Calculated properties

Crystal & Symmetry & Case & Theory & Result \\
\hline
tetragonal CrPd5P & #123 & - & MS-PBEl & average DOS within approximately ±0.4 eV of the Fermi level 0.600 states/eV per atom; spin polarization around the Fermi energy 67.94 %; largest local spin magnetic moment μ_spin 3.382 μ_B \\
tetragonal CrCo2Zn2 & #139 & neutral point defect V_Zn, 25-atom supercell & r2SCAN & average DOS within approximately ±0.4 eV of the Fermi level 0.767 states/eV per atom \\